trigonal Hf₂ZrSeTe₅ (space group #156), Y(Hf) defect (next to 3 Se and 3 Te), 25% Y doping by r2SCAN+D3(BJ) -> cell length a 3.963 angstrom, unit-cell parameter c 20.01 angstrom, mean distance between the dopant and its 6 nearest neighbours 2.941 angstrom, ΔV/V (per-atom volumes) 1.246 %
rhombohedral HgRhF₆ (space group #148) by DFT (r2SCAN) -> cell length a 5.147 angstrom, unit-cell parameter c 14.64 angstrom; vs measured: a = 5.133 Å (LiSbF6 type)
orthorhombic ordered Cd₀.₇₅Hg₀.₂₅Se (space group #31), S(Se) defect (site 1 of 3), 1 of 16 replaced by DFT (r2SCAN) -> cell length a 8.670 angstrom, unit-cell parameter b 7.509 angstrom, unit-cell parameter c 7.081 angstrom, mean distance between the dopant and its 4 nearest neighbours 2.566 angstrom, ΔV/V (per-atom volumes) -0.787 %
delafossite silver aluminum oxide (space group #166), Ni(Al) defect, 14.3% Ni doping by DFT (r2SCAN) -> cell length a 2.886 angstrom, unit-cell parameter c 18.36 angstrom, mean distance between the dopant and its 6 nearest neighbours 1.972 angstrom, ΔV/V (per-atom volumes) 0.402 %
rhombohedral CaNbO₃ (space group #161) by DFT (r2SCAN) -> cell length a 5.598 angstrom, unit-cell parameter c 13.72 angstrom
hexagonal Y₂NbIr₃ (space group #194) by DFT-PBEsol -> cell length a 5.549 angstrom, unit-cell parameter c 8.242 angstrom
tetragonal Hf₂PdSb₃ (space group #115), Au(Pd) defect, 1 of 4 replaced by DFT (r2SCAN) -> cell length a 3.955 angstrom, unit-cell parameter c 8.548 angstrom, mean distance between the dopant and its 8 nearest neighbours 2.939 angstrom, ΔV/V (per-atom volumes) 0.717 %
trigonal nickel diselenide (NiSe₂) (space group #164) by r2SCAN+D3(BJ) -> cell length a 3.541 angstrom, unit-cell parameter c 4.954 angstrom, theoretical density 6.689 g/cm3, mean nearest-neighbour distance 2.380 angstrom, mean interlayer distance 4.954 angstrom; vs measured: NiSe2 (Pa-3): density 6.7948 g/cm³ (300 K)
monoclinic MgLu₂TiO₆ (space group #14), Fe(Ti) defect, 1 of 4 replaced by DFT (r2SCAN) -> cell length a 5.192 angstrom, unit-cell parameter b 5.557 angstrom, unit-cell parameter c 9.128 angstrom, mean distance between the dopant and its 6 nearest neighbours 1.938 angstrom, ΔV/V (per-atom volumes) -0.483 %
monoclinic SrMg₂Ag₉ (space group #12), Zn(Ag) defect (site 1 of 3), 1 of 27 replaced by DFT (r2SCAN) -> cell length a 9.691 angstrom, unit-cell parameter b 5.593 angstrom, unit-cell parameter c 9.494 angstrom, mean distance between the dopant and its 6 nearest neighbours 2.619 angstrom, ΔV/V (per-atom volumes) -0.887 %
PtPdSi (space group Pm), Co substituting for Pt (site 1 of 3), 1 in 12 by DFT (r2SCAN) -> cell length a 6.351 angstrom, unit-cell parameter b 3.572 angstrom, unit-cell parameter c 6.471 angstrom, mean distance between the dopant and its 4 nearest neighbours 2.298 angstrom, ΔV/V (per-atom volumes) -1.059 %
tetragonal Mg₄Ga₂N (space group #141) by DFT (r2SCAN) -> cell length a 4.226 angstrom, unit-cell parameter c 25.27 angstrom
SrHOI (space group C2/m) by DFT-PBEsol -> cell length a 11.99 angstrom, unit-cell parameter b 4.343 angstrom, unit-cell parameter c 7.501 angstrom
Ir2Co3 (space group P-6m2) by DFT-PBEsol -> cell length a 2.626 angstrom, unit-cell parameter c 20.34 angstrom
rhombohedral gallium(III) oxide (Ga₂O₃) (space group #160) by DFT (r2SCAN) -> cell length a 3.153 angstrom, unit-cell parameter c 17.91 angstrom
CoPt3 (space group Pm-3m), Hf substituting for Pt, 1 in 24 by DFT (r2SCAN) -> cell length a 3.883 angstrom, mean distance between the dopant and its 12 nearest neighbours 2.757 angstrom, ΔV/V (per-atom volumes) 0.987 %
monoclinic MgIrO₄ (space group #14) by DFT (r2SCAN) -> cell length a 5.567 angstrom, unit-cell parameter b 4.647 angstrom, unit-cell parameter c 5.408 angstrom, theoretical density 7.193 g/cm3, mean nearest-neighbour distance 1.924 angstrom, angle between the a and c axes of the conventional cell 112.2 degrees
monoclinic WPO₅ (space group #15), S(O) defect (site 1 of 3), 1 of 20 replaced by DFT (r2SCAN) -> cell length a 7.064 angstrom, unit-cell parameter b 7.942 angstrom, unit-cell parameter c 7.265 angstrom, mean distance between the dopant and its 2 nearest neighbours 2.252 angstrom, ΔV/V (per-atom volumes) 0.373 %
rhombohedral SnSb₂Te₄ (space group #166), Ti(Sb) defect, 1 of 8 replaced by r2SCAN+rVV10 -> cell length a 4.312 angstrom, unit-cell parameter c 41.93 angstrom, mean distance between the dopant and its 6 nearest neighbours 2.888 angstrom, ΔV/V (per-atom volumes) -1.326 %
zinc-blende aluminum antimonide, Cl(Sb) defect, 1 of 16 replaced by DFT (r2SCAN) -> cell length a 6.174 angstrom, mean distance between the dopant and its 4 nearest neighbours 2.711 angstrom, ΔV/V (per-atom volumes) -0.137 %
monoclinic Y₈RuCu₂ (space group #12) by DFT (r2SCAN) -> cell length a 17.32 angstrom, unit-cell parameter b 5.143 angstrom, unit-cell parameter c 6.692 angstrom, theoretical density 5.497 g/cm3, mean nearest-neighbour distance 2.785 angstrom, angle between the a and c axes of the conventional cell 107.8 degrees
tetragonal Nb₃Rh (space group #123), Ti(Nb) defect (next to 8 Nb), 1 of 24 replaced by DFT (r2SCAN) -> cell length a 4.524 angstrom, unit-cell parameter c 3.274 angstrom, mean distance between the dopant and its 8 nearest neighbours 2.800 angstrom, ΔV/V (per-atom volumes) -0.293 %
hexagonal ScNi₆Ge₄ (space group #187), In(Ge) defect (9-fold site), 1 of 12 replaced by DFT (r2SCAN) -> cell length a 6.801 angstrom, unit-cell parameter c 3.654 angstrom, mean distance between the dopant and its 9 nearest neighbours 2.522 angstrom, ΔV/V (per-atom volumes) 2.022 %
indium(III) antimonide-I, Bi(Sb) defect, 1 of 16 replaced by DFT (r2SCAN) (remark: doubtful: the k-mesh, or the interpolation on it, may be too coarse) -> cell length a 6.574 angstrom, ΔV/V (per-atom volumes) 0.897 %
MgZr2As2 (space group P4/mbm), Sc substituting for Zr, 1 in 12 by DFT (r2SCAN) -> cell length a 7.342 angstrom, unit-cell parameter c 3.607 angstrom, mean distance between the dopant and its 13 nearest neighbours 3.114 angstrom, ΔV/V (per-atom volumes) 0.007 %
monoclinic Mg₄PdBi (space group #15) by DFT (r2SCAN) -> cell length a 8.079 angstrom, unit-cell parameter b 12.68 angstrom, unit-cell parameter c 5.614 angstrom
orthorhombic ordered In₀.₃₇₅Ga₀.₆₂₅Sb (space group #25), Sn(Sb) defect (site 2 of 6), 1 of 16 replaced by DFT (r2SCAN) -> cell length a 4.454 angstrom, unit-cell parameter b 8.952 angstrom, unit-cell parameter c 12.50 angstrom, mean distance between the dopant and its 4 nearest neighbours 2.688 angstrom, ΔV/V (per-atom volumes) -0.148 %
monoclinic ordered In₀.₆₂₅Al₀.₃₇₅N (space group #6) by hybrid DFT (HSE06) -> cell length a 5.393 angstrom, unit-cell parameter b 6.727 angstrom, unit-cell parameter c 5.878 angstrom
rhombohedral BiAlO₃ (space group #161), Ta(Bi) defect, 1 of 8 replaced by DFT (r2SCAN) -> cell length a 5.348 angstrom, unit-cell parameter c 13.28 angstrom, mean distance between the dopant and its 6 nearest neighbours 2.199 angstrom, ΔV/V (per-atom volumes) -1.075 %
rhombohedral CoAg₂Al₂ (space group #160), Ni(Co) defect, 1 of 7 replaced by DFT (r2SCAN) -> cell length a 2.830 angstrom, unit-cell parameter c 32.80 angstrom, mean distance between the dopant and its 12 nearest neighbours 2.736 angstrom, ΔV/V (per-atom volumes) 0.126 %
monoclinic Li₂GeZrSe₄ (space group #10), P(Se) defect (next to 2 Ge, 3 Li and 1 Zr), 6.25% P doping by DFT (r2SCAN) -> cell length a 6.713 angstrom, unit-cell parameter b 3.864 angstrom, unit-cell parameter c 6.829 angstrom, mean distance between the dopant and its 6 nearest neighbours 2.643 angstrom, ΔV/V (per-atom volumes) -1.035 %
PrCd₂, (10-10)-cut slab, thickness t ≈ 9 Å by DFT-PBEsol -> cell length a 3.065 angstrom, unit-cell parameter b 5.102 angstrom, mean nearest-neighbour distance 3.010 angstrom, geometric thickness (center to center of the outermost atoms) 7.512 angstrom